Simulation summary

trigonal NiPtPdTe<sub>6</sub> (P312) was studied in HSE06, where its electronic DOS in a window of about ±0.4 eV centered on the Fermi energy equals 0.344 states/eV per atom.
Within r²SCAN, Pt<sub>Ir</sub> (site 2 of 3) in orthorhombic GaIr<sub>3</sub>La<sub>4</sub> (Pmm2) (1 in 12) is found to have a ΔE<sub>sub</sub> of -1.04 eV.